DFT results

formula	space group	system	method	remark	result
Fe<sub>2</sub>GeO<sub>5</sub>	C2/c, no. 15	-	HSE06	-	theoretical min. direct gap 3.66 eV; theoretical SOC-corrected band gap 3.53 eV
BiRh<sub>3</sub>S<sub>6</sub>	P2<sub>1</sub>, no. 4	-	r²SCAN+rVV10	-	density 6.35 g/cm³; formation energy ΔE<sub>cp</sub> relative to the most competing phases 40 meV/atom; cohesive energy 4.41 eV atom⁻¹
Mn<sub>7</sub>S<sub>8</sub>Sc	Fm-3m, no. 225	-	r2SCAN	the magnetic order is undecided	highest magnetic moment on any atom 4.31 Bohr magnetons; magnetisation μ<sub>0M</sub> 0.00 T; absolute value of the spin polarization at E<sub>F</sub> 0.00 %; FM stabilisation energy against the most favourable competing order -26 meV per magnetic atom
Mn2CuAl	C2/m	-	r2SCAN	-	density 6.13 g/cm³; formation energy ΔE<sub>cp</sub> relative to the most competing phases 58 meV/atom; cohesive energy 3.65 eV atom⁻¹; DOS at the Fermi level 0.40 per eV per atom
AlMn<sub>6</sub>Nb<sub>4</sub>Zn	P-3m1, no. 164	double counting: fixed, bands: r2scan, kelvin: 600	r²SCAN+DMFT at 600 K with a fixed double counting, paramagnetic	-	gap in the paramagnetic DMFT spectral function 0.0 eV; maximum single-axis long-lived local moment of the paramagnetic phase from DMFT 0.94 Bohr magnetons; maximum DMFT instantaneous local moment √⟨m_z²⟩ 2.23 Bohr magnetons
NaLiLu2(NO3)8	P1	-	HSEsol	-	net magnetization 0.00 Bohr magnetons per atom
alpha-Cu3V2O8	P-1	-	r²SCAN+U	-	modulus of elasticity in shear 34 GPa; modulus of elasticity in tension 90 GPa
Ga<sub>2</sub>SSb<sub>2</sub>	P-6m2, no. 187	start: HSE06	G₀W₀@HSE06 with spin-orbit coupling	-	classification margin from one-shot GW 0.39 eV; signed inversion gap at the G0W0 level (negative when bands are inverted) -0.42 eV; lasting inversion energy E<sub>inv</sub> at the G_0W_0 level -0.39 eV